DFT results

Cs₂Cd₂Cl₃Br₃ in Pmm2, #25 by r2SCAN meta-GGA => crystallographic density Dx 4.400 g cm⁻³, average nearest-neighbour interatomic distance 2.885 angstrom, unit-cell parameter a 5.408 angstrom, b-axis lattice constant 7.637 angstrom, unit-cell edge length c 7.646 angstrom, average distance from the Cd site to its 6 nearest neighbors 2.703 angstrom
zinc blende gallium phosphide by DFT-LDA => crystallographic density Dx 4.256 g cm⁻³, average nearest-neighbour interatomic distance 2.337 angstrom, unit-cell parameter a 5.397 angstrom, average distance from the Ga site to its 4 nearest neighbors 2.337 angstrom; vs measured: density = 4130 kg/m³ (cubic -43m), a = 5.45 Å (300 K)
epsilon-tetramanganese nitride by DFT (PBE) (remark: doubtful) => crystallographic density Dx 7.402 g cm⁻³, average nearest-neighbour interatomic distance 2.027 angstrom, unit-cell parameter a 3.743 angstrom, average distance from the Mn site to the atoms in its nearest-neighbour shell 2.388 angstrom; vs measured: density = 6.789 g/cm³ (X-ray density), a = 3.87 Å (perovskite)
ZrSiCSn in P3m1 by DFT (PBE) (remark: doubtful: the cell's symmetry or starting geometry may have kept it from a lower structure) => crystallographic density Dx 5.371 g cm⁻³, average nearest-neighbour interatomic distance 2.146 angstrom, unit-cell parameter a 3.365 angstrom, unit-cell edge length c 7.882 angstrom, average distance from the Zr site to its 3 nearest neighbors 2.828 angstrom
Heusler Ru₂FeSn, under biaxial strain of +1.2% in the (001) plane by DFT (PBEsol) => crystallographic density Dx 10.65 g cm⁻³, average nearest-neighbour interatomic distance 2.673 angstrom, shortest bond length from Ru to its first coordination sphere 2.673 angstrom, maximum distance from Ru to its first-shell neighbors 2.673 angstrom, out-of-plane strain normal to (001) -1.265 %
Ga2InAsSb2 in P3m1 by DFT (PBEsol) => crystallographic density Dx 5.552 g cm⁻³, average nearest-neighbour interatomic distance 2.618 angstrom, unit-cell parameter a 4.316 angstrom, unit-cell edge length c 10.62 angstrom, average distance from the In site to its 4 nearest neighbors 2.707 angstrom
Ba₂TaIrO₆ in P4/mmm, #123 by r2SCAN meta-GGA => crystallographic density Dx 9.111 g cm⁻³, average nearest-neighbour interatomic distance 2.162 angstrom, unit-cell parameter a 4.109 angstrom, unit-cell edge length c 8.031 angstrom, average distance from the Ir site to its 6 nearest neighbors 2.059 angstrom
AlBNP in P3m1, #156 by r²SCAN+rVV10 => crystallographic density Dx 2.611 g cm⁻³, average nearest-neighbour interatomic distance 2.027 angstrom, unit-cell parameter a 2.570 angstrom, average distance from the Al site to its 9 nearest neighbors 2.600 angstrom